First-principles data

LiCd$_{2}$Bi [P4/mmm, #123] by r2SCAN meta-GGA → formation energy -0.2 eV/atom
KCu2Se2 [C2/m] by r²SCAN+rVV10 → formation energy -0.6 eV/atom
LaSbN2 [C2/c] by r²SCAN+rVV10 → formation energy -0.7 eV/atom
PaIrGa$_{2}$ [Cmcm, #63] by GGA-PBEsol → formation energy -0.6 eV/atom
Ca6Tl5F2 [I4/mmm] by GGA-PBE → formation energy -1.2 eV/atom
Tl$_{2}$In$_{2}$Te$_{3}$ [R-3m, #166] by r²SCAN+rVV10 → formation energy -0.4 eV/atom
Pb$_{2}$DyTaO$_{6}$ [Imm2, #44] by r2SCAN meta-GGA → formation energy -2.5 eV/atom
Ca4NF5 [Immm] by r²SCAN+rVV10 → formation energy -3.5 eV/atom
LiAs$_{3}$O$_{4}$Cl$_{2}$ [P1, #1] by r²SCAN+rVV10 → formation energy -1.4 eV/atom
La$_{3}$Ni$_{2}$Ge$_{2}$P [R-3m, #166] by r2SCAN meta-GGA → formation energy -1.0 eV/atom
Ca2Ag2I [R-3m] by r²SCAN+rVV10 → formation energy -0.7 eV/atom
divanadium pentoxide [P4/n, #85] by PBE0 → formation energy -2.4 eV/atom; vs measured: V2O5 (Pmmn): formation enthalpy = -1552 kJ/mol (298 K)
Tb$_{4}$MgO$_{4}$Cl$_{6}$ [P-3m1, #164] by r2SCAN meta-GGA → formation energy -3.2 eV/atom
BaRe2O8 [I-4] by r2SCAN meta-GGA → formation energy -2.2 eV/atom
LaReSi2 [Cmcm] by GGA-PBEsol → formation energy -0.6 eV/atom
TbMn$_{2}$Si$_{2}$ [I4/mmm, #139] by r2SCAN meta-GGA → formation energy -0.6 eV/atom
LaZnPO [P4/nmm, #129] by r2SCAN meta-GGA → formation energy -2.1 eV/atom
NaPd3H [Pm-3m] by GGA-PBE → formation energy -0.1 eV/atom
YCuOSe [P4/nmm] by HSE06+D3 → formation energy -2.2 eV/atom
alpha-lead tin tetrafluoride by GGA-PBEsol → formation energy -2.3 eV/atom
LiAl(TeO3)2 [P3m1] by GGA-PBEsol → formation energy -1.7 eV/atom
Pd$_{2}$Te$_{2}$I [Cmmm, #65] by r²SCAN+rVV10 → formation energy -0.2 eV/atom
KLiZnS$_{2}$ [P3m1, #156] by r2SCAN meta-GGA → formation energy -1.3 eV/atom
ThPo [P-6m2, #187] by GGA-PBEsol → formation energy -0.7 eV/atom
wulfenite (PbMoO4) [I41/a] by r2SCAN meta-GGA → formation energy -2.0 eV/atom; vs measured: formation enthalpy = -1051.9 kJ/mol (wulfenite, 298.15 K)
Cs4Ag3Cl3 [R-3m] by vdW-DF-cx → formation energy -1.2 eV/atom
LiSr$_{2}$CoH$_{6}$ [Fm-3m, #225] by r²SCAN+rVV10 → formation energy -0.6 eV/atom
Lu$_{3}$BC$_{3}$ [Cmcm, #63] by r²SCAN+rVV10 → formation energy -0.7 eV/atom
AgRh(CO$_{3}$)$_{2}$ [P6$_{3}$/m, #176] by r²SCAN+D4 → formation energy -1.1 eV/atom
manganese(III) oxide hydroxide [Pmn2$_{1}$, #31] by r²SCAN+rVV10 → formation energy -1.8 eV/atom; vs measured: MnO(OH) (monoclinic, P21/c): formation enthalpy = -577 kJ/mol (298 K)
ScZrMoAl$_{3}$ [R-3m, #166] by GGA-PBEsol → formation energy -0.4 eV/atom
CaOs$_{3}$B$_{2}$ [P6/mmm, #191] by r2SCAN meta-GGA → formation energy -0.1 eV/atom